thermal atomic layer deposition of Ir on Ir(211) from Ir(acac)(CO)2 and NH3, with the metal precursor dosed first, doses: 10 Pa for 2 s then 100 Pa for 10 s, with 5 s purges, acac: acetylacetonate | a mean-field microkinetic model on r2SCAN+rVV10//rev-vdW-DF2 (worse than guessing on published processes) (remark: this model missed its lab check; every site acts as a step edge in the model; the precursor already loosens a ligand as it lands; the model has no sink for the precursor's carbon, so any that stays limits growth; self-limited growth) | net per-cycle Ir growth at 300 °C: 4.0 atoms/nm² | net per-cycle Ir growth at 400 °C: 4.7 atoms/nm²
alpha-quartz SiO2 (No. 154), gold atom occupying a silicon lattice site, charge -2, spin 1/2, about C1 symmetry, nucleus: Au with 4 O at 1.97 to 2.38 Å, part of the defect and with the most spin | DD-PBE0 on HSE06 geometries (remark: transition-metal guests' couplings missed their lab check; the orbital term is left out, and may be large) | isotropic HFCC of gold-197: 436 MHz | gold-197 anisotropic hf parameter b (A∥ = a + 2b): 21.1 MHz